First-principles data

Crystal	Symmetry	Method	Calculated band gap with spin-orbit coupling [eV]
ordered Sr2CuW0.2Mo0.8O6	C2/m, #12	HSE06 hybrid DFT	3.25
Ir2Sr3Zn3	Cmcm, #63	r2SCAN meta-GGA	0.00
BiHg2KRbSb	P3m1, #156	HSE06 hybrid DFT	0.00
Ca3In2Sn4	C2/m	HSE06 hybrid DFT	0.00
CaTe3Y2	P-3m1, #164	r²SCAN+rVV10	0.00
CrPd6Au3	P21/m	r2SCAN meta-GGA	0.00
Bi2In2Sn5	C2/m, #12	HSE06 hybrid DFT	0.00
AgCa2Sb	Fm-3m, #225	HSE06 hybrid DFT	0.07